compound	symmetry	method	density of states within about 0.2 eV of the Fermi energy [states/eV per atom]
TiVTaC3	Imm2	HSEsol	0.282